{"formula": "PbSn4Se5", "sg": "I4/mmm", "xc": "optB88-vdW", "formation energy per atom [eV/atom]": -0.50}